Pm-3m Ti3InN(100)/Fm-3m GeTe(100) was studied in r2SCAN+rVV10 with HSE06 band edges (remark: this method failed a lab check: a barrier's change between two metals on one substrate), where its electron barrier height equals 0.442 eV and its hole barrier height equals -0.160 eV. Within r2SCAN+rVV10, Fd-3m Ge(111) covered by I4/mcm TlInSe2(100) is found to have a work of separation of 1.00 J/m^2, a shortest nearest-neighbor distance across the interface of 2.51 Å and an interface dipole potential step ΔV of -0.233 eV. Within r2SCAN+rVV10 with HSE06 band edges, the R-3m KPrTe2(0001)/P-3m1 HfS2(0001) heterojunction (remark: 4f levels left out) is found to have a VBO (film − the substrate) of 1.62 eV and a CBO (film − the substrate) of 1.38 eV. P42/mnm RuO2(110) covered by I41/amd Sn(110), fit 4 was studied in r2SCAN+rVV10, where its work of separation equals 1.67 J/m^2, its shortest nearest-neighbor distance across the interface equals 2.04 Å and its contact potential difference equals -0.909 eV. Within HSE06 + spin-orbit coupling, the Al0.1875Ga0.8125As0.4375P0.5625–Ga0.75Al0.25As heterointerface on a (001) GaAs substrate is found to have a CBO (second layer − the first layer) of -0.0281 eV, a VBO (first layer − the second layer) of -0.127 eV, a calculated band gap E_g of the first layer of 1.78 eV and a calculated band gap E_g of the second layer of 1.62 eV. the P4/nmm PbBrF(001)/F-43m GaAs(100) heterojunction, fit 2 was studied in r2SCAN+rVV10 with HSE06 band edges, where its VBO (film − the substrate) equals -2.88 eV and its CBO (film − the substrate) equals -0.930 eV. P63mc CdS(10-10) covered by P21/m V2O5(001) was studied in r2SCAN+rVV10, where its work of separation equals 0.250 J/m^2, its shortest nearest-neighbor distance across the interface equals 2.33 Å and its interface dipole potential step ΔV equals 0.904 eV. P63/mmc Ti3SiC2(0001) on Cmcm BaPdS2(110) was studied in r2SCAN+rVV10 (remark: this method failed a lab check: work of separation), where its work of separation equals 3.71 J/m^2. Within r2SCAN+rVV10 with HSE06 band edges, 1L-W0.25Mo0.75S2/1L-In2Se3-tet (remark: this method failed a lab check: barrier for holes) is found to have a VBO (bottom layer − the top layer) of 0.666 eV. Immm K2PtS2(011) covered by R-3m NaYS2(0001), fit 2 was studied in r2SCAN+rVV10, where its work of separation equals 0.705 J/m^2, its shortest nearest-neighbor distance across the interface equals 2.67 Å and its interface dipole potential step ΔV equals -0.812 eV. Within r2SCAN+rVV10, P2/c MgWO4(010) covered by Fm-3m Au(111) is found to have a shortest nearest-neighbor distance across the interface of 2.75 Å and an interface dipole potential step ΔV of 0.474 eV. Within r2SCAN+rVV10 with HSE06 band edges, Fm-3m Pd(110) on Pm-3m Rb3AuO(110) (remark: this method failed a lab check: a barrier's change between two metals on one substrate) is found to have an electron barrier height of 0.341 eV and a hole barrier height of 0.631 eV. a HfB2/CdSe(10-10) Schottky contact was studied in r²SCAN, where its interfacial energy per unit area (γ_int) equals 0.940 J/m^2. Fd-3m C(111) covered by Fm-3m GeTe(111), fit 3 was studied in r2SCAN+rVV10, where its shortest nearest-neighbor distance across the interface equals 2.10 Å. Within r2SCAN+rVV10, P-3m1 ZrSe2(0001) covered by Fm-3m Xe(111) is found to have a work of separation of 0.151 J/m^2, a shortest nearest-neighbor distance across the interface of 3.91 Å and an interface dipole potential step ΔV of -0.0898 eV. Er2OsAl3 (P63/mmc) was studied in r²SCAN, where its formation energy per atom equals -0.7 eV/atom.